Computed values

## RhCuAl4 (I422)
AM05 results
density of states within about 0.2 eV of the Fermi level: 0.371 states/eV per atom